{"formula": "WIn2SbO8", "sg": "Cmmm", "xc": "SevenNet-0 (machine-learned potential)", "remark": "without LO-TO splitting", "ω_max(Γ) [cm⁻¹]": 815}
{"formula": "InGaAl2N4", "sg": "I-42m", "xc": "GW (G0W0@r2SCAN)", "calculated band gap E_g [eV]": 3.31}
{"formula": "Ba2HfZrO6", "sg": "Fm-3m", "case": "-1% biaxial strain in the (001) plane", "xc": "DFT (PBEsol)", "V/N [Å^3/atom]": 14.2}
{"formula": "SnPd2Cu", "sg": "Fm-3m", "xc": "MS0", "N(E) within ~0.2 eV of E_F [states/eV per atom]": 0.369, "avg. Fermi velocity v_F [10⁵ m/s]": 9.544}
{"formula": "Ba4SiGeS4Se4", "sg": "Pm", "case": "+1.5% uniaxial strain along [010]", "xc": "DFT (r2SCAN)", "remark": "without LO-TO splitting", "ω_max(Γ) [cm⁻¹]": 515}
{"formula": "Pd3Al", "sg": "I4/mcm", "xc": "hybrid DFT (HSE06)", "V/N [Å^3/atom]": 14.6}
{"formula": "Cd3Zn3S2Te4", "sg": "P3m1", "xc": "DFT (LDA)", "V/N [Å^3/atom]": 27.3}
{"formula": "CsRbCl2", "sg": "P4/mmm", "xc": "DFT (r2SCAN)", "remark": "without LO-TO splitting", "ω_max(Γ) [cm⁻¹]": 155}
{"formula": "Pb3Zn2S5", "sg": "R3m", "xc": "r2SCAN+rVV10", "unit cell dimension a [Å]": 3.971, "c-axis lattice parameter [Å]": 53.00, "mass density [g cm⁻³]": 6.280, "mean NN distance [Å]": 2.512}
{"formula": "Si3CSn2", "sg": "Imm2", "case": "biaxially strained by +1.5% in the (100) plane", "xc": "rVV10", "N(E) within ~0.2 eV of E_F [states/eV per atom]": 0.180}
{"formula": "RhCu2In", "sg": "P4/mmm", "xc": "r2SCAN+D3(BJ)-ATM+SOC", "N(E) within ~0.2 eV of E_F [states/eV per atom]": 0.234, "avg. Fermi velocity v_F [10⁵ m/s]": 6.946}
{"formula": "NbRhGe", "sg": "F-43m", "case": "uniaxial strain ε = +0.5% along [110]", "xc": "hybrid DFT (HSE06)", "calculated lowest direct bandgap [eV]": 1.706}
{"formula": "PdAlO2", "sg": "P63/mmc", "xc": "DFT (r2SCAN)", "N(E) within ~0.2 eV of E_F [states/eV per atom]": 0.110}
{"formula": "La6As3PSe2", "sg": "C2", "xc": "DFT (r2SCAN)", "formation energy per atom [eV atom⁻¹]": -2.04}
{"formula": "HgO", "sg": "P3221", "xc": "rev-vdW-DF2", "remark": "doubtful: two programs disagree under rev-vdW-DF2", "calculated lowest direct bandgap [eV]": 1.201}
{"formula": "Co2SbAsS2", "sg": "P21", "case": "+3% uniaxial strain along [001], other dimensions held", "xc": "DFT (LDA)", "elastic strain energy [meV atom⁻¹]": 13.06, "stress along the uniaxial loading direction (positive for tension) [GPa]": 9.115}
{"formula": "CsRbTe", "sg": "P4/nmm", "case": "-3% biaxial strain in the (001) plane", "xc": "DFT (r2SCAN)", "softest optical mode frequency at q = 0 (negative if unstable) [cm⁻¹]": 40.64, "relative permittivity ε_r (electronic contribution, averaged over directions)": 3.299, "long-wavelength refractive index n_∞ averaged over polarisation directions": 1.816, "Δn (n_e − n_o)": 0.016}
{"formula": "GaAl3N3As", "sg": "P3m1", "case": "biaxially strained by -2.4% in the (0001) plane", "xc": "DFT (PBEsol)", "V/N [Å^3/atom]": 12.7}
{"formula": "Hf2GaSb3", "sg": "P-4m2", "case": "at 6 gigapascals", "xc": "DFT (r2SCAN)", "softest optical mode frequency at q = 0 (negative if unstable) [cm⁻¹]": 83.51}
{"formula": "Ga3In2Bi5", "sg": "I-4m2", "case": "+2.4% biaxial strain in the (100) plane", "xc": "DFT (PBEsol)", "remark": "without LO-TO splitting", "ω_max(Γ) [cm⁻¹]": 174}
{"formula": "AgHg2InSe3S", "sg": "Cm", "xc": "PBEsol+D3(BJ)", "remark": "doubtful: it includes the strain energy of another functional's geometry", "formation energy per atom [eV atom⁻¹]": -0.20}
{"formula": "Sn2Ge3", "sg": "C2/m", "xc": "DFT (r2SCAN)", "N(E) within ~0.4 eV of E_F [states/eV per atom]": 0.045, "maximum phonon frequency at Γ (simulation cell) [cm⁻¹]": 269.0}
{"formula": "Co2AlSi", "sg": "Fm-3m", "case": "biaxially strained by -0.8% in the (110) plane", "xc": "TPSS", "N(E) within ~0.2 eV of E_F [states/eV per atom]": 0.282, "avg. Fermi velocity v_F [10⁵ m/s]": 6.199, "near-E_F spin polarization [%]": 63.10, "maximum local spin moment [Bohr magnetons]": 0.618}
{"formula": "Mg4RhAu", "sg": "P4/mmm", "case": "at the lattice parameters of Mg4RhCu", "xc": "DFT (r2SCAN)", "ρ × λ parallel to the c axis [10⁻¹⁶ Ω m²]": 18.54}
{"formula": "WMn2Pt", "sg": "P4/mmm", "case": "uniaxial strain ε = +1.6% along [110]", "xc": "DFT (LDA)", "N(E) within ~0.2 eV of E_F [states/eV per atom]": 0.959, "avg. Fermi velocity v_F [10⁵ m/s]": 3.337, "near-E_F spin polarization [%]": -14.28, "maximum local spin moment [Bohr magnetons]": 0.827, "elastic strain energy [meV atom⁻¹]": 3.940, "stress along the uniaxial loading direction (positive for tension) [GPa]": 6.400}
{"formula": "BaMg2Cu2", "sg": "Fmmm", "xc": "PET-OMat-S (machine-learned potential)", "V/N [Å^3/atom]": 23.8}
{"formula": "GaAl2P2As", "sg": "P3m1", "case": "at 0.5 gigapascals", "xc": "hybrid DFT (HSE06)", "calculated band gap E_g [eV]": 2.10}
{"formula": "Rh3Sb", "sg": "I4/mmm", "xc": "PET-OMat-S (machine-learned potential)", "C44 [GPa]": 78.75, "isotropic Poisson ratio (VRH)": 0.375, "v_L (polycrystal) [km s⁻¹]": 4.802, "transverse elastic wave velocity in the polycrystal [km s⁻¹]": 2.148, "Debye temperature (elastic) [K]": 289.6}
{"formula": "Pb2SnSiAs4", "sg": "I-4", "xc": "DFT (r2SCAN)", "remark": "without LO-TO splitting", "ω_max(Γ) [cm⁻¹]": 382}
{"formula": "zinc-blende Si0.5Ge0.5", "sg": "F-43m", "case": "uniaxial strain ε = -0.5% along [110]", "xc": "GFN1-xTB (tight binding)", "V/N [Å^3/atom]": 23.1}
{"formula": "ZrFe2Ga", "sg": "Fm-3m", "case": "at the lattice parameters of TiFe2Ga", "xc": "hybrid DFT (HSE06)", "remark": "doubtful: a control may not isolate what it is meant to, or may not be quite as described", "maximum local spin moment [Bohr magnetons]": 0.534}
{"formula": "hexagonal InGaO3", "sg": "P63/mmc", "case": "at 3 GPa", "xc": "DFT (r2SCAN)", "calculated lowest direct bandgap [eV]": 2.587, "experiment": "InGaO3 (β-Ga2O3 type, C2/m) at ambient pressure: band gap 3.3 eV (approximate)"}